Task: estimate the PET-OMat-S (machine-learned potential) result for GaN₂Y in P3m1.
Answer: softest optical mode frequency at q = 0 (negative if unstable) 116.0 cm⁻¹

Task: estimate the r²SCAN result for FeCoAl2 in Fm-3m (at 5 GPa).
Answer: elastic stiffness c44 171.3 GPa, Poisson's ratio (Voigt–Reuss–Hill average) 0.219, longitudinal wave speed cL in a polycrystal 8.164 km s⁻¹, transverse acoustic velocity vT in polycrystalline form 4.896 km s⁻¹ and θD from elastic constants 723.5 K